Simulation summary

Q: What does PW91 give for the Ni2GeSi(100) surface (P2_1, no. 4) (14.0 Å film)?
A: The D(E) averaged from about 0.2 eV below to about 0.2 eV above EF is 0.425 states/eV per atom.

Task: estimate the PBEsol result for the monoclinic NaOH(110) surface (P2_1/m, no. 11) (9.4 Å film).
Answer: surface energy σ 0.2 J/m²